DFT results

When YSb₂O₄Cl (P4/mmm) is calculated with r²SCAN, the Debye temperature from elastic constants is 376.2 K.
When D022 AlNi₃ is calculated with GGA-PBEsol, the Debye temperature from elastic constants is 475.0 K. As measured, AlNi3 (Cu3Au type, Pm-3m) has a Debye temperature of 467 K (calorimetric, from fit over 10 to 15 K, heat capacity).
We ran r²SCAN on WAs (Pnma) and found that its Debye temperature from elastic constants is 337.8 K.
When LiGeBiTe₃ (P3m1) is calculated with GGA-PBEsol, the Debye temperature from elastic constants is 201.0 K.
When CdSiCl₆ (R-3) is calculated with r²SCAN, the Debye temperature from elastic constants is 280.4 K.
When Be₂Si₂P₃Sb (C2) (in the Be₂Si₂P₃As lattice) is calculated with GGA-PBEsol, the Debye temperature from elastic constants is 549.1 K.
When Pd₂ZrMg (I4mm) is calculated with EAM (force field), the Debye temperature from elastic constants is 243.6 K.
When WFeCo6 (P4/mmm) is calculated with MACE-MPA-0 (machine-learned potential) (remark: not the ground state), the Debye temperature from elastic constants is 449.2 K.
When Ni₃Nb (R-3m) is calculated with SevenNet-0 (machine-learned potential), the Debye temperature from elastic constants is 340.0 K.
We ran r²SCAN on InIrY (C2/m) (in the YCoIn lattice) and found that its Debye temperature from elastic constants is 215.8 K.
When AuZrSb (Pnma) is calculated with r²SCAN, the Debye temperature from elastic constants is 212.8 K.
When GaIr₂YCa (Imm2) is calculated with GGA-PBEsol, the Debye temperature from elastic constants is 266.5 K.
When RhPt5Ni4 (P4/mmm) is calculated with GGA-PBEsol, the Debye temperature from elastic constants is 354.7 K.
When SnInIrCa (Cmc2₁) (under 2 GPa) is calculated with GGA-PBEsol, the Debye temperature from elastic constants is 259.6 K.
We ran rev-vdW-DF2 on InPS₂Se₂ (P1) and found that its Debye temperature from elastic constants is 200.4 K.
When PdPbS (Pca21) is calculated with GGA-PBEsol, the Debye temperature from elastic constants is 232.7 K.
We ran rev-vdW-DF2 on InPt₃ (I4/mmm) and found that its Debye temperature from elastic constants is 226.2 K. In the lab, InPt3 (Cu3Au type, Pm-3m) shows a Debye temperature of 272 K (calorimetric, extrapolated to 0 K).
We ran GGA-PBEsol on Pd2Pt2Cu (Cmcm) and found that its Debye temperature from elastic constants is 280.5 K.
When Ga₂CS (I-42d) (in the Al₂CS lattice) is calculated with GGA-PBEsol, the Debye temperature from elastic constants is 494.3 K.
When AlCuZr₂ (P4/mmm) is calculated with GGA-PBEsol, the Debye temperature from elastic constants is 367.5 K.
We ran r²SCAN on MgNb₂ (I4/mmm) and found that its Debye temperature from elastic constants is 319.3 K.
When PbSr₂O₄ (I4/mmm) is calculated with BEEF-vdW, the Debye temperature from elastic constants is 360.1 K.
We ran GGA-PBEsol on GaAg₃Sr₄ (Pmm2) (in the Sr₄Zn₃Ga lattice) and found that its Debye temperature from elastic constants is 146.8 K.
We ran GGA-PBEsol on HfAg₂Ba₂S₅ (C2/m) and found that its Debye temperature from elastic constants is 258.9 K.
When Ga6PAs5 (C2) is calculated with SevenNet-0 (machine-learned potential), the Debye temperature from elastic constants is 278.9 K.
When Ni₃CoCa₂ (C2/m) is calculated with PET-OMat-S (machine-learned potential), the Debye temperature from elastic constants is 353.3 K.
We ran HSE06 on PtCu5 (P2/m) and found that its Debye temperature from elastic constants is 309.3 K.
We ran GGA-PBEsol on In₂AlCu₃Ir₆ (C2/m) and found that its Debye temperature from elastic constants is 292.2 K.
We ran r²SCAN on ZnCd₂Mg₃S₆ (P3m1) and found that its Debye temperature from elastic constants is 291.4 K.
We ran GGA-PBEsol on Al₆CoRh₅ (Cmmm) and found that its Debye temperature from elastic constants is 524.7 K.
We ran GGA-PBEsol on Bi₂Ni₈P (Immm) and found that its Debye temperature from elastic constants is 250.4 K.
When InIrCa (Pnma) is calculated with r²SCAN, the Debye temperature from elastic constants is 220.7 K.